Computed values

HSE06 hybrid DFT gives a W_Ti center in N4 Ta1 Ti4 (I4/m) (1 in every 16 substituted) a density of states within about 0.4 eV of the Fermi level of 0.273 states/eV per atom.
r2SCAN+D3(BJ)-ATM gives an In_Zn center (site 5 of 6) in ordered Cd0.25Zn0.75S0.625Te0.375 (P3m1) (1 in every 18 substituted) (remark: doubtful: it includes the strain energy of another functional's geometry) a substitution energy of 1.72 eV.
DFT (PBEsol) predicts that Ca1 Ge1 Pd2 Si1(100) surface (I4mm) (8.4 Å thick film) has a work function of 4.14 eV.
DFT (PBEsol) gives the (11-20) surface of Cr2GaN (R3m) (8.5 Å film) (remark: doubtful) a calculated band gap of 0.00 eV.
MACE-MPA-0 (machine-learned potential) gives a neutral W-on-Se antisite (site 5 of 8) in Ta2WMoSe8 (P1) (24-atom cell, from the pure elements) (remark: doubtful: it includes the strain energy of another functional's geometry) a formation energy of 4.95 eV.
OFR2 gives Al1 Ca1 Ga1 Ir1(001) surface (C2/m) (14.2 Å thick film) (remark: doubtful: it includes the strain energy of another functional's geometry) a surface energy of 1.13 J/m².
r2SCAN+rVV10 predicts that Ca substituting for Tl (4-fold site) in Tl4ZrS4 (C2/m) (1 in 12) has a calculated widest gap near the Fermi level of 1.462 eV and a calculated gap between filled and empty levels of 0.000 eV.
SevenNet-l3i5 (machine-learned potential) predicts that a N_C center (site 2 of 2) in C6 Nb1 Zr5 (C2/m) (1 in every 18 substituted) has a substitution energy of -1.78 eV.
PET-MAD-S 1.6 (machine-learned potential) gives an Al_i^{×} center in Al1 As1 C2 Nb4 (P-6m2) (32-atom supercell, referenced to the pure elements) a formation energy of 0.44 eV.
HSEsol gives a thin (010)-oriented layer of ordered Ga0.5Al0.5N (thickness ≈ 8 Å, In substituted for the outermost Ga) a calculated band gap of 2.41 eV.
r2SCAN meta-GGA gives a Ti_Y center (site 2 of 3) in Ge2 O12 Y5 (C2/m) (1 in every 10 substituted) a spin polarisation near the Fermi level of -19.69 % and a largest spin moment on one atom of 0.100 μB.
DFT-LDA predicts that a Li_i^{×} center in Ge1 O8 S2 (C2/m) (33-site supercell) has a calculated widest gap near the Fermi level of 2.189 eV and a calculated gap between filled and empty levels of 0.143 eV.
HSE06 hybrid DFT gives an Al_Sn center (site 4 of 6) in ordered Sn0.5Ge0.25Si0.25 (Pm) (1 in every 12 substituted) a density of states within about 0.4 eV of the Fermi level of 0.117 states/eV per atom.
HSE06 hybrid DFT gives a (001) film of CaNiIn2 (about 8 Å thick, with Sn for the outermost In) a density of states within about 0.2 eV of the Fermi level of 0.437 states/eV per atom.
DFT (PBEsol) predicts that the (100) surface of WRuO4 (Cmmm) (10.2 Å film) has a work function of 5.54 eV.
r2SCAN+SOC gives Ba1 La1 P2 Pd2(11-20) surface (P-3m1) (8.4 Å thick film) a work function of 3.46 eV.